Simulation summary

wurtzite GaN (P63mc), 300 K, relaxation-time approximation | HSE06 (partly with r2SCAN force constants) + Boltzmann transport (3- and 4-phonon and isotope scattering) | phonon mean free path at 10% cumulative thermal conductivity: 70 nm | phonon mean free path at 50% cumulative thermal conductivity: 390 nm | phonon mean free path at 90% cumulative thermal conductivity: 5900 nm